Calculated properties

Calculations on In$_4$Al$_2$PSb$_5$ (space group P3m1, trigonal) (on the lattice of Ga4Al2PSb5) with r2SCAN meta-GGA yield a nearest-neighbor distance averaged over all atoms of 2.587 Å and an average distance from the In site to its 4 nearest neighbors of 2.661 Å.
Calculations on MgTiF$_6$ (space group P-31c, trigonal) (-3% uniaxial strain along [0001]) with r2SCAN meta-GGA yield a ΔE vs. the undeformed cell of 3.942 meV/atom and an applied uniaxial stress (σ > 0 for tension) of -3.127 GPa.
Calculations on K$_2$CuC$_2$O$_6$ (space group Fdd2, orthorhombic) (at 3 GPa) with r2SCAN meta-GGA yield a maximum site-projected spin moment of 0.667 μ_B.
Calculations on alpha-Ga$_4$GeO$_8$ (-1.5% uniaxial strain along [010]) with MACE-MPA-0 (machine-learned potential) yield a ΔE vs. the undeformed cell of 2.073 meV/atom and an applied uniaxial stress (σ > 0 for tension) of -3.977 GPa.